Within GGA-PBE, the (010) face of TiIrO4 (P21/c, No. 14) (7.3 Å thick layer) is found to have a surface energy σ of 1.42 J m-2.
Within GGA-PBEsol, the (11-20) surface of In5P4As (R3m) (8.5 Å film) (remark: doubtful: it includes the strain energy of another functional's geometry) is found to have a surface energy σ of 0.62 J m-2.
The (100) face of HfNb3N4 (Imm2, No. 44) (6.0 Å thick layer) was studied in r²SCAN (remark: doubtful: it includes the strain energy of another functional's geometry), where its surface energy σ equals 2.60 J m-2.
The (001) surface of alpha-cristobalite GeO2 (P41212) (18.0 Å film) was studied in GGA-PBEsol, where its surface energy σ equals 1.54 J m-2.
Within GGA-PBE, the (010) surface of α-PbF2 (Pnma) (5.8 Å film) is found to have a surface energy σ of 0.33 J m-2.
The (010) face of SnGeS2 (Cm, No. 8) (5.9 Å thick layer) was studied in GGA-PBEsol, where its surface energy σ equals 0.41 J m-2.
The (110) face of L10 NiPt (9.5 Å thick layer) was studied in GGA-PBEsol, where its surface energy σ equals 2.43 J m-2.
The (10-10) face of KSnAs (P63mc, No. 186) (3.6 Å thick layer) was studied in r²SCAN, where its surface energy σ equals 0.44 J m-2.
The (110) face of Ta2CuAl (Pmmm, No. 47) (9.3 Å thick layer) was studied in GGA-PBE, where its surface energy σ equals 2.07 J m-2.
The (11-20) face of CuPt-ordered InGaAs2 (8.3 Å thick layer) was studied in GGA-PBE (remark: doubtful: it includes the strain energy of another functional's geometry), where its surface energy σ equals 0.43 J m-2.
The (010) face of Al3P2As (Imm2, No. 44) (5.9 Å thick layer) was studied in r²SCAN (remark: doubtful: it includes the strain energy of another functional's geometry), where its surface energy σ equals 1.08 J m-2.
Within PET-OMAD-S+D3(BJ) (machine-learned potential), the (110) surface of beta-HgS (F-43m) (16.7 Å film) is found to have a surface energy σ of 0.45 J m-2.